DFT results

Crystal	Symmetry	Case	Functional	Remark	Thermal conductivity (lattice part, 200 K) [W/(m·K)]	Thermal conductivity (lattice part, 400 K) [W/(m·K)]	Thermal conductivity (lattice part, 600 K) [W/(m·K)]
MgO	Fm-3m	C on O's site, neutral, 2 unpaired electrons, 1e20 defects/cm³	PBEsol (partly with r2SCAN force constants) + T-matrix and Boltzmann transport	the same calculation in r2SCAN missed its lab check; leaves out scattering by the defect's spin or reorientation; the change in the bonds probably reaches beyond the atoms calculated	65.3	33.3	21.7
cubic boron arsenide	-	Zr_{B} defect, q = +1, Zr relaxed off-site, no electron–phonon scattering, defect density 1e20 cm⁻³	PBEsol (partly with r2SCAN force constants) + T-matrix and Boltzmann transport	the same calculation in r2SCAN missed its lab check on dopants that give free carriers; from a small supercell, whose images affect the defect strongly	134	81.1	64.3
4H-silicon carbide	P6₃mc, #186	Co_{C} defect, 4H polytype, C k site, charge state +1, off-site Co resembling an interstitial-vacancy pair, free-carrier scattering neglected, defect concentration 1×10²⁰ cm⁻³, directionally averaged	PBEsol (partly with r2SCAN force constants) + T-matrix and Boltzmann transport	the same calculation in r2SCAN missed its lab check on dopants that give free carriers; the defect's scattering is probably a little low; from a small supercell, whose images affect the defect strongly; rough, as a distortion around the defect is nearly unstable	168	95.6	72.1
alpha-Al2O3	R-3c	P on Al's site, neutral, 1e20 defects/cm³, averaged over directions	r2SCAN + T-matrix and Boltzmann transport	this method missed its lab check	54.4	23.0	15.4
diamond (carbon)	-	Ag_{C} defect, neutral defect with 3 unpaired electrons, concentration 1 × 10²⁰ cm⁻³	HSE06 (partly with r2SCAN force constants) + T-matrix and Boltzmann transport	the same calculation in r2SCAN missed its lab check; leaves out scattering by the defect's spin or reorientation; from a small supercell, whose images affect the defect strongly	730	513	456
cubic gallium(III) arsenide	-	P_{Ga} defect, net charge +1, 1 unpaired e⁻, 1E20 defects/cc, free-carrier scattering omitted	HSE06 (partly with r2SCAN force constants) + T-matrix and Boltzmann transport	the same calculation in r2SCAN missed its lab check on dopants that give free carriers; the defect's scattering is probably a little low; leaves out scattering by the defect's spin or reorientation; from a small supercell, whose images affect the defect strongly	22.5	14.4	10.6
c-indium sesquioxide	-	S_{O} defect, charge q = 0, n_def = 1×10²⁰ cm⁻³	PBEsol (partly with r2SCAN force constants) + T-matrix and Boltzmann transport	the same calculation in r2SCAN missed its lab check	18.6	8.52	5.79
wurtzite gallium(III) nitride	-	Sr_{Ga} defect, q = -1, defect density 1×10²⁰ cm⁻³, without phonon-carrier scattering, orientational average	PBEsol (partly with r2SCAN force constants) + T-matrix and Boltzmann transport	the same calculation in r2SCAN missed its lab check on dopants that give free carriers; the defect's scattering is probably a little low; from a small supercell, whose images affect the defect strongly	130	77.6	56.9
wurtzite aluminum nitride	-	Ga_{Al} defect, neutral defects, 1 × 10²⁰ cm⁻³, directionally averaged	PBEsol (partly with r2SCAN force constants) + T-matrix and Boltzmann transport	the same calculation in r2SCAN missed its lab check	255	128	87.1
zinc-blende indium(III) phosphide	F-43m, #216	Fᵢ defect, defect charge -1, concentration 1e20 cm⁻³, carrier-phonon scattering not included	PBEsol (partly with r2SCAN force constants) + T-matrix and Boltzmann transport	the same calculation in r2SCAN missed its lab check on dopants that give free carriers; the defect's scattering is probably a little low	43.2	22.5	14.4
β-Si3N4	P63/m	La on Si's site, charge -1, La relaxed off the site, like an interstitial beside a vacancy, no free-carrier scattering, 1e20 defects/cm³, averaged over directions	r2SCAN + T-matrix and Boltzmann transport	this method missed its lab check on dopants that give free carriers; the defect's scattering is probably a little low; this method makes the pure crystal's conductivity far too high	69.9	46.9	36.8
alpha-germanium	-	H_{Ge} defect, charge state -3, off-site H (interstitial–vacancy-like), free-carrier scattering neglected, defect concentration 1×10²⁰ cm⁻³	PBEsol (partly with r2SCAN force constants) + T-matrix and Boltzmann transport	the same calculation in r2SCAN missed its lab check on dopants that give free carriers; rough, as its electronic state depends on the k-points; the host's gap nearly or wholly closes in this functional; rough, as an atom is too loosely held to be harmonic; sensitive to a small gap between the defect's levels	17.5	12.0	9.19
zinc-blende GaP	F-43m	C on P's site, charge -1, no free-carrier scattering, 1e20 defects/cm³	r2SCAN + T-matrix and Boltzmann transport	this method missed its lab check on dopants that give free carriers; the defect's scattering is probably a little low	121	58.5	37.3
indium gallium zinc oxide (ZnInGaO₄)	R3m, #160	Se_{O} defect, orientational average, 1×10²⁰ cm⁻³ neutral defects on Ga1Zn3-coordinated oxygen sites of the ordered structure	PBEsol (partly with r2SCAN force constants) + T-matrix and Boltzmann transport	the same calculation in r2SCAN missed its lab check; the real, disordered material conducts heat much less well	28.6	13.2	8.67
zinc-blende GeSi	F-43m	interstitial H, ordered model, charge -1, no free-carrier scattering, 1e20 defects/cm³	HSE06 (partly with r2SCAN force constants) + T-matrix and Boltzmann transport	the same calculation in r2SCAN missed its lab check on dopants that give free carriers; from a small supercell, whose images affect the defect strongly; the real, disordered material conducts heat much less well	122	66.8	47.4
rutile germanium oxide	P4₂/mnm, #136	Al_{Ge} defect, q = -1, defect density 1×10²⁰ cm⁻³, without phonon-carrier scattering, orientational average	r2SCAN + T-matrix and Boltzmann transport	this method missed its lab check on dopants that give free carriers; the defect's scattering is probably a little low	85.4	35.1	22.2
cubic indium(III) arsenide	F-43m, #216	Fᵢ defect, defect charge -1, concentration 1e20 cm⁻³, carrier-phonon scattering not included	PBEsol (partly with r2SCAN force constants) + T-matrix and Boltzmann transport	the same calculation in r2SCAN missed its lab check on dopants that give free carriers; the defect's scattering is probably a little low; the host's gap nearly or wholly closes in this functional	22.1	11.0	7.06
zinc-blende AlAs	F-43m	Se on As's site, charge +1, no free-carrier scattering, 1e20 defects/cm³	r2SCAN + T-matrix and Boltzmann transport	this method missed its lab check on dopants that give free carriers; the defect's scattering is probably a little low; the change in the bonds probably reaches beyond the atoms calculated	141	62.6	38.0
baddeleyite-type hafnium dioxide	-	P_{Hf} defect, q = +1, P relaxed off-site, no electron–phonon scattering, defect density 1e20 cm⁻³, isotropic average	PBEsol (partly with r2SCAN force constants) + T-matrix and Boltzmann transport	the same calculation in r2SCAN missed its lab check on dopants that give free carriers; the defect's scattering is probably a little low; the host's anharmonic force constants fit less well than usual	12.1	7.08	5.20
zinc-blende boron phosphide	-	Ge_{P} defect, defect charge -1, concentration 1e20 cm⁻³, carrier-phonon scattering not included	PBEsol (partly with r2SCAN force constants) + T-matrix and Boltzmann transport	the same calculation in r2SCAN missed its lab check on dopants that give free carriers	330	147	102
beta-Ga2O3	C2/m	Au on Ga's site, octahedral Ga site, charge +2, no free-carrier scattering, 1e20 defects/cm³, averaged over directions	HSE06 (partly with r2SCAN force constants) + T-matrix and Boltzmann transport	the same calculation in r2SCAN missed its lab check on dopants that give free carriers; the defect's scattering is probably a little low	21.5	10.5	7.04
boron nitride (BN)	F-43m, #216	Pᵢ defect, defect charge +3, concentration 1e20 cm⁻³, carrier-phonon scattering not included	HSE06 (partly with r2SCAN force constants) + T-matrix and Boltzmann transport	the same calculation in r2SCAN missed its lab check on dopants that give free carriers; the defect's scattering is probably a little low; from a small supercell, whose images affect the defect strongly	610	258	212
rutile stannic oxide	-	Zn_{Sn} defect, q = -2, defect density 1×10²⁰ cm⁻³, without phonon-carrier scattering, orientational average	HSE06 (partly with r2SCAN force constants) + T-matrix and Boltzmann transport	the same calculation in r2SCAN missed its lab check on dopants that give free carriers; the defect's scattering is probably a little low; the change in the bonds probably reaches beyond the atoms calculated	61.7	29.4	19.3
wurtzite indium(III) nitride	P6₃mc, #186	H_{N} defect, q = +2, defect density 1×10²⁰ cm⁻³, without phonon-carrier scattering, orientational average	r2SCAN + T-matrix and Boltzmann transport	this method missed its lab check on dopants that give free carriers; the defect's scattering is probably a little low; rough, as an atom is too loosely held to be harmonic	51.7	31.9	23.6